DFT results

Measurements on WS2 (R3m) find an optical gap of 2.07 eV (3R). When rhombohedral WS₂ is calculated with evGW0@r2SCAN, the calculated band-gap energy is 1.48 eV.

We ran HSE06 on intermetallic Hf₂Zr₃Rh₃(100) [Immm, #71] (6.8 Å thick film) and found that its calculated band-gap energy is 0.00 eV.

When the (100) surface of SrMgHfPt2 [I-4m2] (8.7 Å film) is calculated with HSE06, the calculated band-gap energy is 0.00 eV.

When the (100) surface of copper indium antimonide (Cu₂In₂Sb) [C2/m, #12] (8.6 Å thick film) is calculated with HSE06, the calculated band-gap energy is 0.00 eV.

We ran PBEsol on intermetallic Ca₈Pd₅AuZn₂ [Fmm2, #42] and found that its calculated band-gap energy is 0.00 eV.

We ran HSEsol on a (101̄0) surface slab of intermetallic Ca₂Ag (t ≈ 7 Å, outermost Ca atoms replaced with Sr) and found that its calculated band-gap energy is 0.00 eV.

When melilite-type Be₂Nd₂SiO₇(100) (3.7 Å thick film) is calculated with HISS, the calculated band-gap energy is 5.68 eV.

We ran HSE06 on the (100) surface of MgTl2SiTe4 [I-42m] (8.3 Å film) and found that its calculated band-gap energy is 1.47 eV.